{"formula": "YCN₂F", "sg": "#63", "xc": "r2SCAN", "average volume per atom [Å³/atom]": 11.8}